| formula | system | functional | remark | initial-state Zn 1s binding-energy shift (relative to its element's mean in the defect-free film) [eV] | initial-state Zn 1s binding-energy shift (relative to the same atom without the defect) [eV] |
|---|---|---|---|---|---|
| a-In-Zn-O (cation ratio In:Zn = 1:5) | Zn atom (bonded to 4 O; 3.91 Å from the defect) at interstitial H (charge +1; as a hydroxyl; nearest metals Zn at 2.3 Å, Zn at 2.4 Å, Zn at 2.5 Å, Zn at 2.6 Å and Zn at 3.1 Å) | r²SCAN | not checked against measurements; a learned potential made the glass; without the cell's charged background, about 0.2 eV higher per unit of positive charge; with the core hole its sign may differ | 0.06 | -0.04 |
| amorphous In-Zn oxide (In:Zn = 1:3) | Zn atom (bonded to 3 O; to 4 O without the defect; 2.61 Å from the defect) at an O vacancy holding one H (charge +1; as H on metal; the missing O was bonded to 3 In and 1 Zn; nearest metals In at 2.0 Å, In at 2.3 Å, Zn at 2.6 Å, In at 2.7 Å and In at 3.6 Å) | r²SCAN | not checked against measurements; a learned potential made the glass; without the cell's charged background, about 0.2 eV higher per unit of positive charge; with the core hole its sign may differ | 0.73 | 0.53 |
| amorphous Ga-Zn oxide (Ga:Zn = 1:2) | Zn atom (bonded to 3 O and 1 H; to 4 O without the defect; 1.92 Å from the defect) at an O vacancy holding two H (charge 0; as two H on metals; the missing O was bonded to 1 Ga and 3 Zn; nearest metals Zn at 2.0 Å, Ga at 2.2 Å, Zn at 2.3 Å, Zn at 2.3 Å and Ga at 3.3 Å) | r²SCAN | not checked against measurements; a learned potential made the glass; with the core hole its sign may differ | 0.26 | 0.62 |
| a-In-Zn-O (cation ratio In:Zn = 1:2) | Zn atom (bonded to 4 O; 2.65 Å from the defect) at interstitial H (charge -1; as a hydroxyl; nearest metals Zn at 2.5 Å, Zn at 2.6 Å, Zn at 2.7 Å, Zn at 2.8 Å and Zn at 2.9 Å) | r²SCAN | not checked against measurements; a learned potential made the glass; it may ionize in a larger cell; metals trap two of the electrons, and in HSE06 such forms are almost never as stable as charge +1; includes a lasting rearrangement of the glass; without the cell's charged background, about 0.2 eV higher per unit of positive charge; with the core hole its sign may differ | 0.81 | 0.37 |
| a-Ga-Zn-O (cation ratio Ga:Zn = 1:5) | Zn atom (with a share of the trapped electrons; neighbours O at 2.02, 2.03 and 2.24 Å; nearest metal Zn at 2.45 Å; 3.75 Å from the defect) at interstitial H (charge -1; as a hydroxyl; nearest metals Ga at 2.4 Å, Zn at 2.6 Å, Zn at 2.7 Å, Zn at 2.8 Å and Zn at 2.8 Å) | r²SCAN | not checked against measurements; a learned potential made the glass; metals trap two of the electrons, and in HSE06 such forms are almost never as stable as charge +1; includes a lasting rearrangement of the glass; without the cell's charged background, about 0.2 eV higher per unit of positive charge; with the core hole its sign may differ | 0.52 | 0.39 |